HSE06 gives MnZn3Te4 in P-42m a calculated band gap of 2.23 eV.

HSEsol predicts that InBNP in R3m, No. 160 (5 GPa) has a calculated band gap of 0.99 eV.

HSE12 predicts that C11b Cr2Al in I4/mmm (+1% uniaxial strain along [100]) has a calculated band gap of 0.00 eV.

HSE06 gives AlBiPAs in R3m, No. 160 a calculated band gap of 0.00 eV.